DFT results

| formula | case | theory | remark | log10 of the per-bond transition state theory rate in s⁻¹ at 80 °C in 1 M etchant | log10 of the per-bond transition state theory rate in s⁻¹ at 160 °C in 1 M etchant |
|---|---|---|---|---|---|
| aqueous cleavage of the Si-Sb bond of SiH2(OH)-SbH2 (a cluster model of antimony-doped silicon) by water (helped by H3PO4) | 1 M etchant, +3 explicit H2O, direct reaction, no adduct formed | ωB97M-V/C-PCM//B3LYP-D4 | this method missed its lab check; the change with temperature is unreliable | 0.1 | 0.6 |